Computed values

With SevenNet-0 (machine-learned potential), we obtain for CoFeNi(010) surface (space group Imm2) (7.0 Å thick) a γ_surf of 2.13 J/m^2.

Calculations on the (010) surface of PdNiGe2 (space group Pmn21) (5.6 Å film) with MACE-MPA-0 (machine-learned potential) yield a γ_surf of 1.15 J/m^2.

Calculations on AlF₄K(100) surface (space group I4̄m2) (14.6 Å thick) with r²SCAN+rVV10 yield a γ_surf of 0.30 J/m^2.

With LDA, we obtain for CHf₄N(010) surface (space group Cmmm) (15.2 Å thick) (remark: doubtful: it includes the strain energy of another functional's geometry) a γ_surf of 2.60 J/m^2.

With MACE-MPA-0 (machine-learned potential), we obtain for ordered GaP₀.₈As₀.₂(112̄0) surface (space group R3m) (7.9 Å thick) a γ_surf of 0.68 J/m^2.

Calculations on ordered CdSe₀.₅S₀.₅(100) surface (space group Pmn2₁) (8.6 Å thick) with RPBE (remark: doubtful: it includes the strain energy of another functional's geometry) yield a γ_surf of 0.20 J/m^2.

With rev-vdW-DF2, we obtain for ordered Sn₀.₅Si₀.₅O₂(100) surface (space group Pmn2₁) (9.0 Å thick) (remark: doubtful: it includes the strain energy of another functional's geometry) a γ_surf of 1.49 J/m^2.

With PBE, we obtain for WC-type MoN(112̄0) surface (4.3 Å thick) a γ_surf of 1.99 J/m^2.

Calculations on PW(112̄0) surface (space group P6̄m2) (6.4 Å thick) with PET-OMAD-S (machine-learned potential) yield a γ_surf of 2.46 J/m^2.

Calculations on ordered Mg₀.₅Zn₀.₅Se(101̄0) surface (space group R3̄m) (7.7 Å thick) with r²SCAN+rVV10 (remark: doubtful: it includes the strain energy of another functional's geometry) yield a γ_surf of 0.83 J/m^2.

Calculations on ordered Zr₀.₅Ti₀.₅Si(010) surface (space group Pmn2₁) (13.4 Å thick) with PBE (remark: doubtful: it includes the strain energy of another functional's geometry) yield a γ_surf of 2.46 J/m^2.

With PBEsol, we obtain for CoFe₂Mn(110) surface (space group P4mm) (7.9 Å thick) a γ_surf of 2.91 J/m^2.

With SevenNet-0 (machine-learned potential), we obtain for the (001) surface of stishovite (SiO2) (space group P42/mnm) (8.1 Å film) a γ_surf of 2.50 J/m^2. Experiment gives SiO2 (phase not stated) a mean surface energy of 0.287 J/m² (surface free energy in vacuo).

With PBEsol, we obtain for NbW₂(101̄0) surface (space group P3̄m1) (7.8 Å thick) a γ_surf of 3.67 J/m^2.

Calculations on hcp Re(112̄0) surface (space group P6₃/mmc) (12.4 Å thick) with PBE (remark: doubtful: it includes the strain energy of another functional's geometry) yield a γ_surf of 3.26 J/m^2.

Calculations on ordered In₀.₂Ga₀.₄Al₀.₄As(112̄0) surface (space group R3m) (4.1 Å thick) with PBEsol yield a γ_surf of 0.56 J/m^2.

Calculations on GaNbO₄(010) surface (space group Cmmm) (10.0 Å thick) with PBEsol yield a γ_surf of 0.36 J/m^2.

Calculations on wurtzite SeZn(112̄0) surface (6.1 Å thick) with r2SCAN yield a γ_surf of 0.41 J/m^2. Measurements on SeZn (F-43m) find a surface energy of 0.6 J/m² ((110) face, fracture energy, fracture experiments).

Calculations on CsCl-type RuSi(110) surface (12.5 Å thick) with PBE yield a γ_surf of 1.59 J/m^2.

With r2SCAN, we obtain for ordered PtGe₀.₅Si₀.₅(100) surface (space group Pmma) (7.5 Å thick) a γ_surf of 0.72 J/m^2.

Calculations on HfN₃TiZr(010) surface (space group Imm2) (8.9 Å thick) with PET-MAD-S 1.6 (machine-learned potential) yield a γ_surf of 1.36 J/m^2.

With PET-OMat-S (machine-learned potential), we obtain for ordered NiGe₀.₅Si₀.₅(001) surface (space group P2₁) (14.1 Å thick) a γ_surf of 0.68 J/m^2.

With CHGNet 0.3.0+D3(BJ) (machine-learned potential), we obtain for β-N₄Si₃(0001) surface (7.3 Å thick) a γ_surf of 2.67 J/m^2. Experiment gives N4Si3 (phase not stated) a mean surface energy of 1.8 J/m² (powder, clean, not oxidised).

With MACE-MPA-0 (machine-learned potential), we obtain for alpha-LiFeO2-type InLiO₂(100) surface (10.8 Å thick) a γ_surf of 0.70 J/m^2.

With r2SCAN, we obtain for the (101) surface of PdPb2 (space group I4/mcm) (4.4 Å film) (remark: doubtful: it includes the strain energy of another functional's geometry) a γ_surf of 0.53 J/m^2.

Calculations on the (110) surface of Ti2SiGe (space group P2/m) (9.1 Å film) with PET-MAD-S 1.6 (machine-learned potential) yield a γ_surf of 1.33 J/m^2.

Calculations on the (110) surface of CoNiSi2 (space group P4/mmm) (5.9 Å film) with SevenNet-0 (machine-learned potential) yield a γ_surf of 0.49 J/m^2.

Calculations on TaV(100) surface (space group Cmmm) (6.4 Å thick) with PBEsol (remark: doubtful: it includes the strain energy of another functional's geometry) yield a γ_surf of 2.86 J/m^2.

With MACE-MPA-0 (machine-learned potential), we obtain for the (001) surface of NiSbSe (space group P213) (6.0 Å film) a γ_surf of 0.47 J/m^2.

With r2SCAN, we obtain for LaPd₂Sb₂(100) surface (space group P4/nmm) (4.6 Å thick) a γ_surf of 0.70 J/m^2.

With EAM (force field), we obtain for the (11-20) surface of CuAl3 (space group R-3m) (4.3 Å film) a γ_surf of 1.23 J/m^2.

Calculations on w-BN(112̄0) surface (space group P6₃mc) (3.8 Å thick) with revPBE (remark: doubtful: it includes the strain energy of another functional's geometry) yield a γ_surf of 2.25 J/m^2.